Computed values

| Crystal | Space group | System | Functional | Remark | Result |
|---|---|---|---|---|---|
| RuWV4 | - | (110) surface slab, approximately 8 Å thick, with Rh on the outermost Ru sites | PBEsol | - | density of states within about 0.2 eV of the Fermi energy 0.988 states/eV per atom; DOS spin polarization near E_F -3.83 %; maximum local spin moment 0.255 μB |
| InCuSc (10-10) surface | P-62m | 12.7-Å-thick slab | vdW-DF2 | - | density of states within about 0.2 eV of the Fermi energy 0.705 states/eV per atom |
| BaIr2Sn2 | P4/nmm | - | r2SCAN | - | density of states within about 0.2 eV of the Fermi energy 0.550 states/eV per atom |
| TiScN (100) surface | Pnma | 5.3-Å-thick slab | r2SCAN | doubtful: the cells may differ in a second way, such as a distortion that only some of them made, so their differences needn't come from the stated change | density of states within about 0.2 eV of the Fermi energy 0.842 states/eV per atom |
| CaLaCo4Ge4 | P4/mmm | - | PBEsol | - | density of states within about 0.2 eV of the Fermi energy 0.719 states/eV per atom; G_H 66.02 GPa; Hill Young's modulus E_H 166.5 GPa; C11 201.2 GPa; C12 71.24 GPa; C13 86.35 GPa |
| BiSn3Au3 (0001) surface | R-3 | 12.1-Å-thick slab | LDA | - | density of states within about 0.2 eV of the Fermi energy 0.563 states/eV per atom |
| Cu2Pt3W (110) surface | P4/mmm | 3.9-Å-thick slab | MS-PBEl | - | density of states within about 0.2 eV of the Fermi energy 0.825 states/eV per atom |
| CuNi3 (110) surface | P4/mmm | 7.0-Å-thick slab | vdW-DF-cx | - | density of states within about 0.2 eV of the Fermi energy 1.632 states/eV per atom; DOS spin polarization near E_F -72.42 %; maximum local spin moment 0.683 μB |
| TaTi (100) surface | P4/nmm | 8.2-Å-thick slab | SG4 | - | density of states within about 0.2 eV of the Fermi energy 1.412 states/eV per atom |
| RhWV2 (110) surface | P4/mmm | 8.6-Å-thick slab | r2SCAN | - | density of states within about 0.2 eV of the Fermi energy 0.933 states/eV per atom |
| Ga2Cu2ZrY (11-20) surface | P-6m2 | 6.4-Å-thick slab | PBEsol | - | density of states within about 0.2 eV of the Fermi energy 0.980 states/eV per atom |
| Ga2PdRu (110) surface | Fm-3m | 6.4-Å-thick slab | PBEsol | doubtful | density of states within about 0.2 eV of the Fermi energy 0.565 states/eV per atom |
| Al3NiTa2 (10-10) surface | P6_3/mmc | 8.8-Å-thick slab | PBEsol | - | density of states within about 0.2 eV of the Fermi energy 0.686 states/eV per atom |
| OsK2Br6 (001) surface | C2/m | 11.9-Å-thick slab | PBEsol | - | density of states within about 0.2 eV of the Fermi energy 0.558 states/eV per atom; DOS spin polarization near E_F -98.92 %; maximum local spin moment 1.264 μB |
| ZrCu3 | P63/mmc | (0001) surface, 10.4 Å film | HISS | - | density of states within about 0.2 eV of the Fermi energy 0.605 states/eV per atom |
| Zn6Mg6Ca (10-11) surface | P6/mmm | 8.4-Å-thick slab | optB88-vdW | doubtful | density of states within about 0.2 eV of the Fermi energy 0.408 states/eV per atom |
| TaW2Mo | Immm | (010) surface, 4.5 Å film | LDA | - | density of states within about 0.2 eV of the Fermi energy 1.236 states/eV per atom |
| Pd5Rh (101) surface | P4/mmm | 8.0-Å-thick slab | r2SCAN+SOC | - | density of states within about 0.2 eV of the Fermi energy 2.007 states/eV per atom |
| Al3Ti | - | (111) surface slab, approximately 11 Å thick, with Co on the outermost Al sites | BEEF-vdW | - | density of states within about 0.2 eV of the Fermi energy 0.883 states/eV per atom |
| Ni3Fe2Mn (100) surface | C2/m | 11.1-Å-thick slab | PBEsol | doubtful | density of states within about 0.2 eV of the Fermi energy 1.381 states/eV per atom; DOS spin polarization near E_F -26.65 %; maximum local spin moment 2.775 μB |
| CoVSi | P6_3mc | - | PBEsol | - | density of states within about 0.2 eV of the Fermi energy 0.357 states/eV per atom |
| Ag7Cu2 | C2/m | - | r2SCAN+SOC | - | density of states within about 0.2 eV of the Fermi energy 0.260 states/eV per atom |
| Ni2La2GeSi | P-6m2 | - | r2SCAN | - | density of states within about 0.2 eV of the Fermi energy 0.916 states/eV per atom |
| ScGaAl | - | (001) film, about 8 Å thick (on the ordered crystal's own axes), with In for the outermost Ga | HSE06 | - | density of states within about 0.2 eV of the Fermi energy 0.389 states/eV per atom |